Computed values

Within r2SCAN ΔSCF, a Se dopant on a C site (SeC) in 4H-silicon carbide (4H polytype, charge 0, on the C site with 4 Si at 1.88 to 1.90 Å, atom: Se with 4 Si at 2.24 to 2.47 Å, part of the defect) (remark: such values missed their lab check, which had only other elements) is found to have a Se 3d BE shift referenced to the selenium-on-carbon defect with charge +2 of -1.32 eV, an initial-state term of ΔEB(Se 3d) (reference: Se on the C site, defect charge +2) of -1.30 eV and a final-state relaxation contribution to the Se 3d BE shift (reference: Se on the C sublattice at charge +2) of -0.02 eV.
Cu on Ga's site next to Se on As's site in zinc-blende GaAs [F-43m] (charge -1, atom: Se with 1 Cu at 2.46 Å and 3 Ga at 2.50 Å, part of the defect) was studied in HSE06 ΔSCF on r2SCAN geometries (remark: such values missed their lab check, which had only other elements; one k-point can split like atoms by about 0.3 eV), where its Se 3d BE shift referenced to the selenium-on-arsenic defect with charge +1 equals -0.73 eV.
The Se-P pair (SeP–PIn) in indium phosphide (charge +1, atom: Se with 3 In at 2.61 to 2.62 Å and 1 P at 3.12 Å, part of the defect) was studied in HSE06 ΔSCF on r2SCAN geometries (remark: such values missed their lab check, which had only other elements; one k-point can split like atoms by about 0.3 eV), where its Se 3d BE shift referenced to the selenium-on-phosphorus defect with charge +1 equals -0.86 eV.
In on Zn's site next to a vacancy of Se in zinc-blende ZnSe [F-43m] (charge -1, atom: Se with 3 Zn at 2.44 to 2.45 Å and 1 In at 2.79 Å, 2.5 Å from the defect) was studied in r2SCAN ΔSCF (remark: such values missed their lab check, which had only other elements), where its Se 3d core-level binding energy shift from the defect-free crystal equals -0.56 eV, its Se 3d initial-state CLS vs. defect-free bulk equals -0.44 eV and its final-state contribution to the Se 3d core-level shift relative to the perfect crystal equals -0.12 eV.